A V_Sn center in rutile stannic oxide (charge -3, spin 1/2, about C1 symmetry, nucleus: Sn with 6 O at 1.93 to 2.12 Å, 2.1 Å from the atom with the most spin) was studied in HSE06 hybrid DFT (remark: the isotropic part lacks core polarization), where its smallest-magnitude principal value of the ¹¹⁹Sn hyperfine tensor equals 148 MHz, its ¹¹⁹Sn hyperfine A-tensor eigenvalue with the second-largest absolute value equals 149 MHz and its largest-magnitude ¹¹⁹Sn A-tensor principal component equals 167 MHz.